Calculated properties

1. Bi1 Ge1 S4 Sb1 (space group R3m): rVV10 (remark: doubtful: the gap is so narrow that the bands may be inverted) CBM effective mass 1.32 m_e
2. anatase-type SnO2, ε_biax = -1.5% in the (100) plane: GGA-PBEsol c 10.11 Å, ρ_calc 6.178 g/cm^3, average nearest-neighbour interatomic distance 2.043 Å, minimum first-shell coordination distance d_min of Sn 2.034 Å, maximum first-shell bond length around tin 2.081 Å, out-of-plane strain ε_⊥ for the (100) orientation 0.954 %; vs experimental value: unstrained SnO2 (cassiterite, P42/mnm): density = 6.99 g/cm³ (pure material)